Computed values

Pb₂Cd₃SeTe₄ (I4mm); DFT-r2SCAN; density ρ: 7.425 g cm⁻³; average nearest-neighbor distance: 2.959 angstrom; unit-cell parameter a: 4.430 angstrom; c-axis length: 30.56 angstrom; mean first-shell distance ⟨R⟩ for the Cd site: 3.049 angstrom
ordered GeSe₀.₂₅Te₀.₇₅ (Pm); DFT-PBEsol; Hill shear modulus: 32.63 GPa; Young's modulus (Voigt–Reuss–Hill average): 78.71 GPa; ν (Hill average): 0.206; longitudinal sound speed in the polycrystalline material: 3.769 km/s; transverse sound velocity vt of the polycrystalline aggregate: 2.293 km/s
TaPtNi₂Al₄ (R3m); DFT-r2SCAN; heat of formation: -0.54 eV per atom
Sr₄ZnCdGe₄O₂S₁₂ (P-4); DFT-HSE06 (remark: doubtful); hole effective mass (harmonic mean over directions): 1.649 m_e